With LDA, we obtain for MnCu2Pt2Pd4 (Imm2) a D(E) averaged from about 0.2 eV below to about 0.2 eV above E_F of 0.714 states/eV per atom, a spin polarisation of the electronic states near the Fermi level of 14.27 % and a largest atomic spin magnetic moment of 3.508 μ_B. Calculations on Cs2KNiF6 (Fm-3m, no. 225) with TM yield a D(E) averaged from about 0.2 eV below to about 0.2 eV above E_F of 0.531 states/eV per atom, a spin polarisation of the electronic states near the Fermi level of 100 % and a largest atomic spin magnetic moment of 0.880 μ_B. Calculations on Ti2TaIr (P4/mmm) with SCAN yield a D(E) averaged from about 0.2 eV below to about 0.2 eV above E_F of 0.886 states/eV per atom and an average band velocity magnitude at E_F of 3.601 10⁵ m/s. Calculations on A15 Nb3Ge (Pm-3n) with MS2 yield a D(E) averaged from about 0.2 eV below to about 0.2 eV above E_F of 1.405 states/eV per atom. Calculations on CoAg (R-3m, no. 166) (at 4 GPa) with PBEsol yield a D(E) averaged from about 0.2 eV below to about 0.2 eV above E_F of 1.133 states/eV per atom, an average band velocity magnitude at E_F of 3.200 10⁵ m/s, a spin polarisation of the electronic states near the Fermi level of -74.45 %, a largest atomic spin magnetic moment of 1.724 μ_B and a local orbital moment on the most magnetic species of 0.089 μ_B. With PBEsol, we obtain for FePt2Ni (P4/mmm, no. 123) (+1.5% biaxial strain in the (001) plane, other dimensions held) a D(E) averaged from about 0.2 eV below to about 0.2 eV above E_F of 0.880 states/eV per atom, an average band velocity magnitude at E_F of 3.226 10⁵ m/s, a spin polarisation of the electronic states near the Fermi level of -56.10 %, a largest atomic spin magnetic moment of 3.214 μ_B, an E_strained − E_unstrained of 9.916 meV atom⁻¹ and a ⟨σ_∥⟩ (tension positive) of 7.643 GPa. With HISS, we obtain for Ca2Pd6Ga (C2/m, no. 12) (+2% uniaxial strain along [100]) a D(E) averaged from about 0.2 eV below to about 0.2 eV above E_F of 0.227 states/eV per atom, an E_strained − E_unstrained of 1.761 meV atom⁻¹ and a uniaxial stress (tension positive) of 1.575 GPa. With SG4, we obtain for Nb2NiAs (P21/m, no. 11) a D(E) averaged from about 0.2 eV below to about 0.2 eV above E_F of 0.628 states/eV per atom. With LDA, we obtain for Hf4AuGeC2 (P-6m2, no. 187) (-3% biaxial strain in the (0001) plane) a D(E) averaged from about 0.2 eV below to about 0.2 eV above E_F of 0.483 states/eV per atom. Calculations on Cd4SnO5 (R3m, no. 160) (at 8 GPa) with SOGGA yield a D(E) averaged from about 0.2 eV below to about 0.2 eV above E_F of 0.115 states/eV per atom. With HSE06, we obtain for Zr2BiSb3 (Fmm2, no. 42) a D(E) averaged from about 0.2 eV below to about 0.2 eV above E_F of 0.131 states/eV per atom. Calculations on Ni8Zn (I4/mmm) with r²SCAN yield a D(E) averaged from about 0.2 eV below to about 0.2 eV above E_F of 1.152 states/eV per atom, a spin polarisation of the electronic states near the Fermi level of -70.64 %, an isotropic shear modulus μ (Hill approximation) of 94.72 GPa, a VRH-averaged elastic modulus E of 246.2 GPa, a c11 of 358.2 GPa and a c12 of 88.29 GPa. Calculations on CV2 (P-3m1, no. 164) (-1% biaxial strain in the (11-20) plane) with r²SCAN (remark: doubtful: the average over energy may be far from the value at the Fermi level itself, and can even change the other way) yield a D(E) averaged from about 0.2 eV below to about 0.2 eV above E_F of 0.415 states/eV per atom. With PBEsol, we obtain for VNi5 (Cmmm, no. 65) (+1.5% uniaxial strain along [001]) a D(E) averaged from about 0.2 eV below to about 0.2 eV above E_F of 1.070 states/eV per atom, an E_strained − E_unstrained of 1.389 meV atom⁻¹ and a uniaxial stress (tension positive) of 2.838 GPa. Calculations on Hf4ZnGaN2 (P-6m2, no. 187) with LDA yield a D(E) averaged from about 0.2 eV below to about 0.2 eV above E_F of 0.309 states/eV per atom. Calculations on Mn2TaS4 (C2/m, no. 12) with r²SCAN (remark: doubtful: it relaxed to a cell whose proportions differ from the given one's by over 8%) yield a D(E) averaged from about 0.2 eV below to about 0.2 eV above E_F of 0.218 states/eV per atom, a spin polarisation of the electronic states near the Fermi level of -24.76 % and a largest atomic spin magnetic moment of 4.256 μ_B. With PBEsol+SOC, we obtain for ErPtO2 (R-3m, no. 166) (on the lattice of ErNiO2) (remark: doubtful) a D(E) averaged from about 0.2 eV below to about 0.2 eV above E_F of 1.270 states/eV per atom. Calculations on NbCrN (P4/nmm, no. 129) with r2SCAN+rVV10 yield a D(E) averaged from about 0.2 eV below to about 0.2 eV above E_F of 0.365 states/eV per atom. Calculations on SnNS3 (R-3) (-3.6% uniaxial strain along [11-20]) with SOGGA yield a D(E) averaged from about 0.2 eV below to about 0.2 eV above E_F of 0.228 states/eV per atom. With HSE12, we obtain for Fe2Ni (P-3m1, no. 164) a D(E) averaged from about 0.2 eV below to about 0.2 eV above E_F of 0.217 states/eV per atom, a spin polarisation of the electronic states near the Fermi level of -4.13 % and a largest atomic spin magnetic moment of 3.586 μ_B. Calculations on CrB-type MnB (-0.8% biaxial strain in the (010) plane) with LDA yield a D(E) averaged from about 0.2 eV below to about 0.2 eV above E_F of 0.511 states/eV per atom, an average band velocity magnitude at E_F of 3.062 10⁵ m/s and a spin polarisation of the electronic states near the Fermi level of 9.87 %. Calculations on NbRu2RhAl2 (P4mm, no. 99) with r²SCAN yield a D(E) averaged from about 0.2 eV below to about 0.2 eV above E_F of 0.450 states/eV per atom. With optB88-vdW, we obtain for La4Au3Cu (Pmm2) (on the lattice of La4Ir3Cu) a D(E) averaged from about 0.2 eV below to about 0.2 eV above E_F of 0.858 states/eV per atom. Calculations on PbVNO2 (P4/mmm, no. 123) (on the lattice of PbTaNO2) with r²SCAN yield a D(E) averaged from about 0.2 eV below to about 0.2 eV above E_F of 0.291 states/eV per atom and a largest atomic spin magnetic moment of 0.767 μ_B. With PBEsol, we obtain for Sr2CoPO6 (Fm-3m, no. 225) a D(E) averaged from about 0.2 eV below to about 0.2 eV above E_F of 0.376 states/eV per atom, a spin polarisation of the electronic states near the Fermi level of -99.94 %, an isotropic shear modulus μ (Hill approximation) of 95.41 GPa, a VRH-averaged elastic modulus E of 242.5 GPa, a largest atomic spin magnetic moment of 2.822 μ_B and a VRH Poisson's ratio of 0.271. Calculations on Rh3Al3Si (R-3m, no. 166) with PBEsol+SOC yield a D(E) averaged from about 0.2 eV below to about 0.2 eV above E_F of 0.525 states/eV per atom. With PBEsol, we obtain for Pb2CuWO6 (Fm-3m) (on the lattice of Pb2MnWO6) a D(E) averaged from about 0.2 eV below to about 0.2 eV above E_F of 0.203 states/eV per atom, a spin polarisation of the electronic states near the Fermi level of -94.42 % and a largest atomic spin magnetic moment of 0.639 μ_B. With LDA, we obtain for LaCoAl6 (P4/mmm, no. 123) a D(E) averaged from about 0.2 eV below to about 0.2 eV above E_F of 0.416 states/eV per atom. With PBEsol, we obtain for HfFePd6 (P4/mmm, no. 123) (-0.8% biaxial strain in the (001) plane) a D(E) averaged from about 0.2 eV below to about 0.2 eV above E_F of 0.517 states/eV per atom, a spin polarisation of the electronic states near the Fermi level of -20.84 %, a largest atomic spin magnetic moment of 3.342 μ_B, a spin-orbit-induced magnetic anisotropy energy (positive for an easy axis) of 0.016 meV atom⁻¹, a MAE per unit volume (positive for easy-axis anisotropy) of 0.177 MJ/m³ and a local orbital moment on the most magnetic species of 0.081 μ_B. With OFR2, we obtain for Pt2In (P63/mmc, no. 194) a D(E) averaged from about 0.2 eV below to about 0.2 eV above E_F of 0.292 states/eV per atom. Calculations on TaMoRuCo4Rh (Amm2) (+3% uniaxial strain along [100]) with PBEsol yield a D(E) averaged from about 0.2 eV below to about 0.2 eV above E_F of 0.829 states/eV per atom, an E_strained − E_unstrained of 15.13 meV atom⁻¹ and a uniaxial stress (tension positive) of 12.98 GPa. With HSE06, we obtain for MgPd5Ag2 (I4/mmm, no. 139) a D(E) averaged from about 0.2 eV below to about 0.2 eV above E_F of 0.433 states/eV per atom, an isotropic shear modulus μ (Hill approximation) of 46.13 GPa, a VRH-averaged elastic modulus E of 123.7 GPa, a c11 of 161.6 GPa, a c12 of 117.2 GPa and a c13 of 109.2 GPa.